DFT results

| crystal | symmetry | method | energy of formation [eV per atom] | experiment |
|---|---|---|---|---|
| YAlO₃ perovskite | - | r2SCAN | -3.64 | formation enthalpy -1813.4 kJ/mol (perovskite, 298 K) |
| tetragonal In₃O₂ | I4/mmm, #139 | PBEsol | -0.84 | - |